Crystal & System & Functional & Remark & Result \\
\hline
a shorted capacitor of polar (Pca21) Hf0.5Zr0.5O2 (111) between Pt(111) electrodes & 6 cation planes thick, ordered alloy, fcc Pt strained to fit the film, abrupt single-domain model, polarization counted from cubic fluorite, with Ta in place of all the outermost cations and 1/2 O added for each outermost cation at its top interface, at the bottom electrode & r2SCAN+rVV10 & this method missed its lab check; an electrode reconstructed; includes any change in the interface's bonding & switching-induced shift of the electron injection barrier (P away from minus toward the electrode) -0.08 eV; effective interfacial screening length -0.012 Å \\
shorted capacitor of tetragonal (P4mm) PbZr0.5Ti0.5O3 (001) between Ru(0001) electrodes & 11 cation planes thick, ending in PbO, ordered alloy, hcp Ru strained to fit the film, single domain & PBEsol with a finer k-mesh on r2SCAN+rVV10 geometries & the same calculation in r2SCAN+rVV10 missed its lab check; an interface reacted; includes any change in the interface's bonding & switching-induced shift of the electron injection barrier (P away from minus toward the electrode) -0.58 eV \\